Computed values

Within LAK on r2SCAN geometries, a Ga atom (bonded to 4 O; 3.88 Å from the defect) at interstitial H (charge -1; as H on metal; nearest metals Ga at 1.5 Å, Ga at 2.6 Å, Ga at 2.7 Å, In at 2.8 Å and Ga at 3.1 Å) in amorphous ternary oxide containing indium and gallium in a mole ratio of 1 to 5 (remark: such values missed their lab check; a learned potential made the glass; usually not the lowest form at this charge; includes a lasting rearrangement of the glass) is found to have a nuclear quadrupole coupling constant C_Q of ⁷¹Ga of -16.7 MHz.
Within HSE06 on r2SCAN geometries, a Ga atom (bonded to 5 O; 3.54 Å from the defect) at an O vacancy (charge 0; the missing O was bonded to 3 Ga and 1 Zn; nearest metals Ga at 1.4 Å, Ga at 1.8 Å, Zn at 2.6 Å, Ga at 2.8 Å and Ga at 3.5 Å) in amorphous ternary oxide containing gallium and zinc in a mole ratio of 5 to 1 (remark: such values missed their lab check; a learned potential made the glass; includes a lasting rearrangement of the glass) is found to have a nuclear quadrupole coupling constant C_Q of ⁷¹Ga of 21.6 MHz.
Within LAK on r2SCAN geometries, a Ga atom (bonded to 4 O at 1.83 to 1.87 Å) (the lower in coupling of 2 such) in amorphous ternary oxide containing gallium and zinc in a mole ratio of 1 to 1 (defect-free, melt-quenched sample 7) (remark: such values missed their lab check; a learned potential made the glass) is found to have a nuclear quadrupole coupling constant C_Q of ⁷¹Ga of 14.9 MHz.
Within LAK on r2SCAN geometries, a Ga atom (bonded to 5 O at 1.85 to 2.06 Å) (the lower in coupling of 2 such) in amorphous ternary oxide containing indium and gallium in a mole ratio of 1 to 2 (defect-free, melt-quenched sample 5) (remark: such values missed their lab check; a learned potential made the glass) is found to have a nuclear quadrupole coupling constant C_Q of ⁷¹Ga of -21.4 MHz.
A Ga atom (bonded to 5 O; 3.31 Å from the defect) at interstitial H (charge +1; as a hydroxyl; nearest metals In at 2.5 Å, In at 2.6 Å, In at 2.8 Å, Ga at 2.9 Å and In at 3.0 Å) in amorphous ternary oxide containing indium and gallium in a mole ratio of 2 to 1 was studied in LAK on r2SCAN geometries (remark: such values missed their lab check; a learned potential made the glass; includes a lasting rearrangement of the glass), where its nuclear quadrupole coupling constant C_Q of ⁷¹Ga equals 17.0 MHz.
A Ga atom (with a share of the trapped electrons; neighbours O at 1.90, 1.91, 1.93 and 2.21 Å; nearest metal Ga at 2.48 Å; 1.76 Å from the defect) at an O vacancy with one H 2.6 Å away (charge -1; as H on metal; the missing O was bonded to 4 Ga; the metals nearest to the vacant site are Ga at 1.5 Å, Ga at 1.8 Å, Ga at 2.3 Å, Ga at 2.3 Å and Ga at 3.3 Å) in amorphous Ga2O3 was studied in LAK on r2SCAN geometries (remark: such values missed their lab check; a learned potential made the glass; metals trap two of the electrons), where its nuclear quadrupole coupling constant C_Q of ⁷¹Ga equals -21.1 MHz and its η (EFG) equals 0.11.
A Ga atom (bonded to 4 O; 2.60 Å from the defect) at interstitial H (charge +1; as a hydroxyl; nearest metals Ga at 2.3 Å, In at 2.5 Å, In at 2.5 Å, Ga at 2.6 Å and Ga at 2.8 Å) in amorphous In-Ga-Zn oxide (In:Ga:Zn = 1:4:1) was studied in LAK on r2SCAN geometries (remark: such values missed their lab check; a learned potential made the glass), where its nuclear quadrupole coupling constant C_Q of ⁷¹Ga equals -8.4 MHz.
Within LAK on r2SCAN geometries, a Ga atom (bonded to 5 O; 3.81 Å from the defect) at an O vacancy holding two H (charge 0; as two H on metals; the missing O was bonded to 1 In and 2 Ga; nearest metals Ga at 1.8 Å, In at 2.2 Å, Ga at 2.4 Å, Ga at 3.4 Å and Ga at 3.8 Å) in amorphous phase of In-Ga-Zn-O with 2:3:1 cation stoichiometry (remark: such values missed their lab check; a learned potential made the glass) is found to have a nuclear quadrupole coupling constant C_Q of ⁷¹Ga of -34.7 MHz.
A Ga atom (bonded to 4 O; 3.91 Å from the defect) at interstitial H (charge +1; as a hydroxyl; nearest metals Ga at 2.4 Å, Zn at 2.6 Å, Zn at 2.6 Å, Ga at 2.8 Å and Zn at 3.1 Å) in amorphous phase of In-Ga-Zn-O with 1:3:6 cation stoichiometry was studied in r2SCAN (remark: such values missed their lab check; a learned potential made the glass), where its nuclear quadrupole coupling constant C_Q of ⁷¹Ga equals -13.3 MHz and its η (EFG) equals 0.47.
Within LAK on r2SCAN geometries, a Ga atom (bonded to 4 O; 2.69 Å from the defect) at an O vacancy (charge 0; the missing O was bonded to 3 Ga; nearest metals Ga at 1.4 Å, Ga at 1.9 Å, Ga at 2.7 Å, Zn at 3.2 Å and Ga at 3.5 Å) in amorphous ternary oxide containing gallium and zinc in a mole ratio of 2 to 1 (remark: such values missed their lab check; a learned potential made the glass) is found to have a nuclear quadrupole coupling constant C_Q of ⁷¹Ga of 43.2 MHz.
A Ga atom (bonded to 4 O; 3.41 Å from the defect) at an O vacancy (charge 0; the missing O was bonded to 1 In, 1 Ga and 1 Zn; nearest metals Zn at 1.5 Å, Ga at 1.7 Å, In at 2.5 Å, In at 3.1 Å and Ga at 3.4 Å) in amorphous In-Ga-Zn oxide (In:Ga:Zn = 3:2:1) was studied in LAK on r2SCAN geometries (remark: such values missed their lab check; a learned potential made the glass), where its nuclear quadrupole coupling constant C_Q of ⁷¹Ga equals -20.6 MHz.